First-principles data

La2WO6 (#19) by r²SCAN => magnetic moment per atom 0.0 μ_B/atom
BaAgCuTe2 (#129) by HSE06+D3 => magnetic moment per atom 0.0 μ_B/atom
InGa4Sb5 (#44) by HSE => magnetic moment per atom 0.0 μ_B/atom
SrNd2O4 (#63) by GGA-PBEsol (remark: 4f moments left out) => magnetic moment per atom 0.0 μ_B/atom
MgGa2GeP4 (#121) by r²SCAN => magnetic moment per atom 0.0 μ_B/atom
Na6Ba2SrTe6 (P-3m1) by r2SCAN+rVV10 => magnetic moment per atom 0.0 μ_B/atom
LaAcN2 (#31) by r2SCAN+rVV10 => magnetic moment per atom 0.0 μ_B/atom
Ti(SO4)(OH)2 (#14) by r²SCAN => magnetic moment per atom 0.0 μ_B/atom
BaHf20Se12 (#10) by r²SCAN => magnetic moment per atom 0.0 μ_B/atom
CsY6Au14 (P4/mmm) by r²SCAN => magnetic moment per atom 0.0 μ_B/atom
AsTeSe (C2/m) by r2SCAN+rVV10 => magnetic moment per atom 0.0 μ_B/atom
Ba4CaO4 (I4/m) by r²SCAN (remark: the magnetic order is undecided) => magnetic moment per atom 0.1 μ_B/atom
Cs4TiSiAs4 (#23) by r2SCAN+rVV10 => magnetic moment per atom 0.0 μ_B/atom
tetragonal ruthenium sesquisilicide by r²SCAN => magnetic moment per atom 0.0 μ_B/atom
LiIn14RuO24 (P-1) by r²SCAN (remark: the magnetic order is undecided) => magnetic moment per atom 0.1 μ_B/atom
Er2Pd6Be (#225) by r²SCAN (remark: 4f moments left out) => magnetic moment per atom 0.0 μ_B/atom
Ta4Ga2C3 (P-3m1) by r²SCAN => magnetic moment per atom 0.0 μ_B/atom
La3Sc5O12 (#230) by HSE => magnetic moment per atom 0.0 μ_B/atom
LiAs5O12 (#6) by r2SCAN+rVV10 => magnetic moment per atom 0.0 μ_B/atom
La2FeGaO6 (R32) by HSE => magnetic moment per atom 0.0 μ_B/atom
Sr3SnF2 (#63) by r2SCAN+rVV10 => magnetic moment per atom 0.0 μ_B/atom
CuPF6 (copper(I) hexafluorophosphate) (#148) by r2SCAN+rVV10 => magnetic moment per atom 0.0 μ_B/atom
PbCu16Be7Ge8Te32 (#81) by HSEsol => magnetic moment per atom 0.0 μ_B/atom
V3O (#12) by GGA-PBEsol => magnetic moment per atom 0.0 μ_B/atom
ScTaGe (#129) by r²SCAN => magnetic moment per atom 0.2 μ_B/atom
Mo4N3 (#139) by GGA-PBEsol => magnetic moment per atom 0.0 μ_B/atom
SrO2 (strontium peroxide) (#140) by r²SCAN => magnetic moment per atom 0.0 μ_B/atom
Fe2Al5 (#194) by r²SCAN => magnetic moment per atom 0.0 μ_B/atom
VP2O7 (#14) by r2SCAN+U (remark: the magnetic order is undecided) => magnetic moment per atom 0.1 μ_B/atom
ZnH2 (zinc hydride) (#122) by r²SCAN => magnetic moment per atom 0.0 μ_B/atom
ZnIn2SnSb4 (#121) by r2SCANh => magnetic moment per atom 0.0 μ_B/atom
Sc4ZrN4 (#166) by r²SCAN => magnetic moment per atom 0.0 μ_B/atom